When initially bare Si0.5Ge0.5(100), with buckled dimers (p(2×2)), after adsorbing 13.1 Br per nm² (1.23 nm² cell) is calculated with r2SCAN+rVV10 (remark: a rebuilt layer, which a real surface needn't reach; one random arrangement of the alloy), the mean Bader charge before the modification (lifted surface Si bonded to 1 Br of the added atoms) is -0.15 e, the mean Bader charge after the modification (lifted surface Si bonded to 1 Br of the added atoms) is 0.88 e, the mean length of the intact back bonds to Ge, Si before the modification (lifted surface Si bonded to 1 Br of the added atoms) is 2.393 Å and the mean length of the intact back bonds to Ge, Si after the modification (lifted surface Si bonded to 1 Br of the added atoms) is 2.433 Å. When Pb on the B site in h-boron nitride is calculated with r2SCAN+rVV10, the distance from the Pb atom to its nearest neighbour, N (charge +1) is 2.02 Å, the displacement of the Pb atom from the lattice site (charge +1) is 1.21 Å, the distance from the Pb atom to its nearest neighbour, N (charge 0) is 2.16 Å, the displacement of the Pb atom from the lattice site (charge 0) is 1.20 Å, the distance from the Pb atom to its nearest neighbour, N (charge -1) is 2.15 Å and the displacement of the Pb atom from the lattice site (charge -1) is 1.07 Å. We ran r²SCAN on a Ga atom (bonded to 4 O; 3.66 Å from the defect) (the lower in coupling of 2 such) at an O vacancy holding one H (charge +1; as H on metal; the missing O was bonded to 3 Ga and 1 Zn; nearest metals Ga at 2.1 Å, Zn at 2.2 Å, Ga at 2.4 Å, Ga at 2.5 Å and Ga at 3.1 Å) in low-density amorphous InGaZnO$_4$ (5.53 g/cm³) (remark: such values missed their lab check; a learned potential made the glass; the structure isn't a minimum in HSE06) and found that its quadrupole coupling C_Q of ⁷¹Ga is -27.3 MHz and its field-gradient asymmetry η is 0.32. When the etch step HCl(g) → Cl (on 1 Ti) + H (on 1 O) (HCl splitting its H-Cl bond, starting over Ti and O) on fluorinated anatase TiO2(001), with 4.7 terminal F per nm² (1.28 nm² cell) is calculated with r2SCAN+rVV10, the Cl-H distance at the transition state (a bond that the reaction breaks) is 1.37 Å and the lower bound on the transition state's imaginary frequency is 339 cm-1. When W on Hf's site in monoclinic HfO2 in P21/c (charge -2, spin 1, about C1 symmetry, nucleus: Hf with 7 O at 2.01 to 2.27 Å, 3.19 Å from the atom with the most spin) is calculated with HSE06 (remark: hardly checked against measurements for such a metal; this charge is never the stable one; the isotropic part lacks core polarization), the isotropic ¹⁷⁷Hf hyperfine coupling a is 10.6 MHz and the axial ¹⁷⁷Hf hyperfine coupling b (A∥ = a + 2b) is 0.28 MHz. We ran PBE0-D3(BJ)//ωB97X-D3(BJ) on AlF$_3$ + SiCl$_4$ → AlClF$_2$ + SiCl$_3$F (gas-phase ligand exchange) (remark: not checked against measurements) and found that its reaction enthalpy at 298 K is -26.3 kJ/mol. When a freestanding Hf$_{0.5}$Zr$_{0.5}$O$_2$ membrane with (010) faces and 6 cation layers, derived from the polar oIII polymorph (Pca2_1) (polar axis c, Hf and Zr in alternate planes, with 2 × (O replaced by NH) on each face per 27 Å² cell) is calculated with one-shot HSE06 on r2SCAN+rVV10 orbitals and geometries (remark: not checked against measurements; sensitive to the arrangement of H), the change in ionisation energy from the bare film (from the bulk band edge, mean of both faces) is -1.51 eV. We ran RPBE//r2SCAN+rVV10 on the reaction W(CO)6 → W(CO)5* + CO* (dissociative adsorption) on Ru(0001) clean surface (1.01 nm² cell) (remark: not checked against measurements) and found that its adsorption energy before reaction (negative if bound) is -0.80 eV, its reaction energy (from the separated reactants to the product) is -1.28 eV and its reaction energy (from the separated reactants to the product, at the best site found) is -1.52 eV.